P63/mmc Ru(0001) on I4/mcm TiSb2(112); r2SCAN+rVV10; work of separation 3.33 J/m²; shortest distance across 2.58 Å; contact potential 0.540 eV
R-3m GeSb2Te4(0001) on Fm-3m SrO(100); r2SCAN+rVV10; work of separation 0.343 J/m²; shortest distance across 3.50 Å; interface dipole 0.654 eV
CaO(100) [Fm-3m]/InOF(011) [Fddd] interface; r2SCAN+rVV10; work of separation 0.997 J/m²; shortest distance across 2.21 Å; interface dipole -1.24 eV
CdCl2(0001) [R-3m]/KLuS2(0001) [R-3m] interface; r2SCAN+rVV10; work of separation 0.252 J/m²; shortest distance across 3.31 Å; interface dipole 2.31 eV
Fm-3m Au(100) on P-3m1 BaMg2Sb2(10-11), fit 3; r2SCAN+rVV10 (remark: this method failed a lab check: work of separation); work of separation 1.33 J/m²
PtCoO2(01-12) [R-3m]/Nb(110) [Im-3m] interface; r2SCAN+rVV10; work of separation 4.09 J/m²; shortest distance across 1.99 Å; contact potential 0.354 eV
NbIr(101) [P4/mmm]/TiGe2(001) [Fddd] interface; r2SCAN+rVV10; work of separation 4.33 J/m²; shortest distance across 2.58 Å; contact potential -0.161 eV
Nb3Al2C(110) [P4132]/HgF2(110) [Fm-3m] interface; r2SCAN+rVV10 (remark: this method failed a lab check: work of separation); work of separation 4.36 J/m²